Calculated properties

GeMo2N4 (space group R3m)
functional: DFT-r2SCAN
ΔH$_f$: -0.29 eV atom⁻¹

Fe$_2$O$_2$(OH)$_2$·H$_2$O (space group P2$_1$, #4)
functional: r²SCAN+U+rVV10
density ρ: 3.86 g/cm3
energy above the convex hull of competing phases: 32 meV atom⁻¹

LiHg$_2$InS$_4$(101) slab (space group I$\bar{4}$, #82)
functional: r²SCAN+rVV10
remark: may be polar
γ$_{surf}$: 0.58 J/m2

VSBr (space group P2$_1$/m, #11)
functional: r²SCAN+rVV10 fit to orders, Monte Carlo
T$_{ord}$ (fit to magnetic orders): 300 K